Calculations on the V_Al–B complex in hexagonal Ti2AlC (#194) (B next to 4 Al and 4 Ti, including the vacancy's formation, B taken from α-rhombohedral B, removed Al referred to the pure element) with PBEsol on rescaled r2SCAN geometries (remark: not checked against measurements) yield an energy of solution ΔE_sol (ZPE not included) of 2.41 eV. Calculations on an extra Mo atom in hydrogenated amorphous silicon carbonitride (SiCN:H) with 39% H (charge +2, Fermi level at mid-gap, mean over cells' lowest sites) with PBEsol on r2SCAN geometries (remark: not checked against measurements; the glass is a bond-switching model; the glass settled further in some cells; this method may prefer other sites) yield a solution energy referenced to bulk Mo of 5.06 eV and a dissolution energy with respect to a free Mo atom of -2.06 eV. Calculations on an extra Al atom in amorphous AlN (charge +3, Fermi level at mid-gap, mean over cells' lowest sites) with r2SCAN+rVV10 on r2SCAN geometries (remark: not checked against measurements; a learned potential made the glass) yield a solution energy referenced to bulk Al of 0.14 eV and a dissolution energy with respect to a free Al atom of -3.60 eV. Calculations on one Cl2 molecule in borophosphosilicate glass (Si28B6P4O75, B:P:Si = 3:2:14) (at one cell's lowest site, centred 2.91 Å from the nearest atom of the undisturbed glass, closest contact Cl to O 2.66 Å) with rev-vdW-DF2 on r2SCAN+rVV10 geometries (remark: not checked against measurements; the glass is a bond-switching model) yield an E(host + dissolved gas) − E(host) − E(free gas) of -0.39 eV. Calculations on Si at the Ta position in hexagonal TaN (#187) (rich limits set by the pure elements or spontaneous vacancies, ignoring other compounds) with DFT (r2SCAN) (remark: not checked against measurements) yield a dissolution energy of Si from bulk Si (Ta-rich) of 4.32 eV and a dissolution energy of Si from bulk Si (N-rich) of 1.67 eV. Calculations on interstitial Mo in tetragonal Ta4N3 (#139) (an ordered alloy) with DFT (r2SCAN) (remark: not checked against measurements) yield a solution energy of Mo relative to bulk Mo of 8.38 eV. Calculations on one H2O molecule in amorphous SiOₓ with x = 1.75 (modelled as Si40O70) (at one cell's lowest site, centred 2.84 Å from the nearest atom of the undisturbed glass, closest contact H to O 2.13 Å) with r2SCAN on r2SCAN+rVV10 geometries (remark: not checked against measurements; the glass is a bond-switching model) yield an E(host + dissolved gas) − E(host) − E(free gas) of -0.33 eV. Calculations on Co at a substitutional site in hexagonal Ti (#194) with optB86b-vdW on r2SCAN geometries (remark: not checked against measurements) yield a solution energy of Co relative to bulk Co of 0.23 eV. Calculations on Al at the Si position in hexagonal Ti5Si3 (#193) (rich limits set by the pure elements or spontaneous vacancies, ignoring other compounds) with optB86b-vdW on r2SCAN geometries (remark: not checked against measurements) yield a dissolution energy of Al from bulk Al (Ti-rich) of -0.68 eV and a dissolution energy of Al from bulk Al (Si-rich) of 1.38 eV. With PBEsol on r2SCAN geometries, we obtain for W on Ti's site in TiB2 (P6/mmm) (rich limits set by the pure elements or spontaneous vacancies, ignoring other compounds) (remark: not checked against measurements; may not be converged with the cell's size) a dissolution energy of W from bulk W (Ti-rich) of 2.01 eV and a dissolution energy of W from bulk W (B-rich) of -1.38 eV. Calculations on an excess Al atom in non-crystalline Ir45Ta55 (relaxed from the largest voids, mean over sites) with PBEsol on r2SCAN geometries (remark: not checked against measurements; a learned potential made the glass) yield a solution energy referenced to bulk Al of -0.57 eV and a dissolution energy at the saddle point of the lowest-barrier hop, relative to bulk Al of 0.88 eV. With PBEsol on r2SCAN geometries, we obtain for interstitial Mn in trigonal Ta2N (#162) (remark: not checked against measurements; it pushes an atom of N off its site) a solution energy of Mn relative to bulk Mn of 5.12 eV. With DFT (r2SCAN), we obtain for Hf at a substitutional site in cubic Ir (#225) (remark: not checked against measurements) a solution energy of Hf relative to bulk Hf of -2.66 eV. With HSE06 on r2SCAN geometries, we obtain for an extra Ca atom in amorphous Si4O5N2 (charge +2, Fermi level at mid-gap, mean over cells' lowest sites) (remark: not checked against measurements; a learned potential made the glass) a dissolution energy with respect to a free Ca atom of -3.51 eV. Calculations on one CO2 molecule in SiO2 (amorphous, densified) (at one cell's lowest site, centred 2.66 Å from the nearest atom of the undisturbed glass, closest contact C to O 2.73 Å) with r2SCAN on r2SCAN+rVV10 geometries (remark: not checked against measurements; the glass is a bond-switching model) yield an E(host + dissolved gas) − E(host) − E(free gas) of 0.07 eV. With r2SCAN+rVV10, we obtain for one NH3 molecule in glassy phosphosilicate network of composition Si32P4O74 with 0.125 P atoms per Si (at one cell's lowest site, centred 2.22 Å from the nearest atom of the undisturbed glass, closest contact H to O 1.91 Å) (remark: not checked against measurements; the glass is a bond-switching model) an E(host + dissolved gas) − E(host) − E(free gas) of -0.78 eV and a ZPE correction to the solution energy of 0.18 eV.